| Formula | Method | Formation energy [eV per atom] | experiment |
|---|---|---|---|
| monoclinic yttrium oxytungstate | r2SCANh | -3.32 | formation enthalpy = -2929 kJ/mol |